Simulation summary

## MgSb2O6 (P42/mnm), (100) surface
r2SCAN+rVV10 results
surface energy per unit area: 1.70 J/m²

## LiAl2TaW2N6 (#63), (310) surface plane
DFT-r2SCAN results
surface energy per unit area: 2.67 J/m²

## KMgBi (#62), (001) surface plane
DFT-r2SCAN results
surface energy per unit area: 0.37 J/m²

## CuZn2GaTe4 (#31), (100) surface plane
DFT-r2SCAN results
surface energy per unit area: 0.30 J/m²

## inverse spinel CuGa2O4 (#74), (121) surface plane
DFT-r2SCAN results
surface energy per unit area: 1.37 J/m²

## ScHfRe3Al (#186), (10-13) surface plane
DFT-r2SCAN results
surface energy per unit area: 2.67 J/m²

## AlWO4 (#12), (20-1) surface plane
DFT-r2SCAN results
surface energy per unit area: 1.00 J/m²

## Ni3Al2Si3 (#166), (0001) surface plane, spin polarization neglected
DFT-r2SCAN results
surface energy per unit area: 1.57 J/m²

## Sm3Sc(HO2)(SeO4)4(OH)3·4H2O (#1), (001) surface plane
r2SCAN+rVV10 results
surface energy per unit area: 0.29 J/m²

## CuGa3As2Te2 (P-4m2), (001) surface
r2SCAN+rVV10 results
remark: may be polar
surface energy per unit area: 1.14 J/m²

## antiperovskite Ba3SnO, (211) surface plane
r2SCAN+rVV10 results
surface energy per unit area: 0.72 J/m²

## YHf2WRe5 (#20), (401) surface plane
DFT-r2SCAN results
surface energy per unit area: 2.88 J/m²

## ZnTi3N2 (#194), (20-23) surface plane
DFT-r2SCAN results
surface energy per unit area: 1.98 J/m²

## BaBeGeO4 (Pna21), (100) surface
DFT-r2SCAN results
surface energy per unit area: 0.82 J/m²

## GaAlF6 (#148), (01-12) surface plane
DFT-r2SCAN results
surface energy per unit area: 0.96 J/m²

## La2Au (#62), (112) surface plane
DFT-PBEsol results
surface energy per unit area: 0.95 J/m²